Calculated properties

Calculations on Cl replacing O in infinite-layer CaCuO2 (on 1 of 16 sublattice sites) with HSE06 (remark: doubtful: it includes the strain energy of another functional's geometry) yield an energy of substitution of 1.75 eV.

With r2SCAN+D3(BJ), we obtain for ordered K1.75Na0.25O [Imm2, no. 44] (remark: doubtful: it includes the strain energy of another functional's geometry) a ΔH_f of -1.19 eV per atom.

Calculations on Sc5Co4Pd [P4/mmm, no. 123] with PBEsol yield a volume per atom of 15.1 Å^3/atom.

With HLE17, we obtain for the (110) CrNi4 surface [I4/m, no. 87] (film thickness 7.8 Å) a D(E) averaged from about 0.2 eV below to about 0.2 eV above E_F of 1.456 states/eV per atom.

With PBEsol+DMFT, we obtain for MoZnInF6 [P312, no. 149] a largest local d moment surviving at long times in the paramagnet of 2.873 Bohr magnetons and a largest instantaneous d-electron local moment of 2.967 Bohr magnetons.

With PET-OMAD-S (machine-learned potential), we obtain for BiIn3S6 [P21/m] a volume per atom of 22.9 Å^3/atom.

Calculations on Sn replacing Sb in In7As5Sb2 [C2/m, no. 12] (on 1 of 4 sublattice sites) with rev-vdW-DF2 yield a D(E) averaged from about 0.4 eV below to about 0.4 eV above E_F of 0.500 states/eV per atom.

With LDA, we obtain for the (110) YSc2Ni3 surface [P4/mmm, no. 123] (film thickness 4.5 Å) (remark: doubtful: it includes the strain energy of another functional's geometry) a surface formation energy of 1.32 J m-2.

Calculations on P substituting for S in Cd3SSeTe [P63mc] (1 in 6) with r2SCAN yield a theoretical ε(lowest unoccupied) − ε(highest occupied) of 0.000 eV.

With r2SCAN, we obtain for the (101) Au2SiTe4 surface [I-42m, no. 121] (film thickness 10.4 Å) a D(E) averaged from about 0.2 eV below to about 0.2 eV above E_F of 0.635 states/eV per atom.

Calculations on a neutral O interstitial in hafnium disulphide [Fd-3m, no. 227] (supercell size: 24 atoms, chemical potential limit: S-rich) with PBEsol yield a defect formation energy of -1.03 eV.

Calculations on the neutral Ta self-interstitial in Ta5WAl2C4 [P-3m1, no. 164] (supercell size: 48 atoms, reference: pure elements) with r2SCAN (remark: doubtful: the cells may differ in a second way, such as a distortion that only some of them made, so their differences needn't come from the stated change) yield a defect formation energy of 2.46 eV.

With r2SCAN, we obtain for Nb5Co6Pt [Immm, no. 71] a D(E) averaged from about 0.4 eV below to about 0.4 eV above E_F of 1.028 states/eV per atom.

With LDA, we obtain for ScVFe2 [P4/mmm, no. 123] a theoretical band-gap energy of 0.00 eV.

Calculations on Ca replacing Ag (site 2 of 2) in silver tetrathiophosphate [Pmn2_1, no. 31] (on 1 of 12 sublattice sites) with r2SCAN yield an energy of substitution of -2.20 eV.

Calculations on Na replacing Hf (4-fold site) in Hf3Ge2 [P4/mbm, no. 127] (on 1 of 18 sublattice sites) with HSE06 yield an energy of substitution of 2.36 eV.

Calculations on the (001) Ti5CN4 surface [I4/mmm, no. 139] (film thickness 10.6 Å) with rMS-RPBEl yield a WF of 2.41 eV.

Calculations on Hf replacing Y in YPtP [P-6m2, no. 187] (on 1 of 12 sublattice sites) with r2SCAN yield an energy of substitution of 1.41 eV.

With LDA, we obtain for the (100) surface of WRhPt [I4mm] (5.5 Å film) (remark: doubtful: it includes the strain energy of another functional's geometry) a surface formation energy of 3.34 J m-2.

With MS-PBEl, we obtain for Li replacing Ga (9-fold site) in LaPt6Ga4 [P-6m2, no. 187] (on 1 of 12 sublattice sites) a D(E) averaged from about 0.4 eV below to about 0.4 eV above E_F of 0.393 states/eV per atom.

Calculations on a 2D form of Hf4TiSSe9 [Cm, no. 8] (2-layer) with optB88-vdW yield a conduction band minimum below the vacuum level of 5.43 eV.

Calculations on the (010) Rb3LaCl6 surface [C2/m, no. 12] (film thickness 8.0 Å) with HSE06 yield an ionization energy of 7.58 eV.

With r2SCAN+rVV10, we obtain for the (11-20) Co2AgAl surface [P-6m2, no. 187] (film thickness 6.7 Å) a net magnetization of 0.88 Bohr magnetons per atom.

Calculations on the (100) Mg2Au3Ag3 surface [Immm, no. 71] (film thickness 9.6 Å) with r2SCAN yield a surface formation energy of 0.85 J m-2.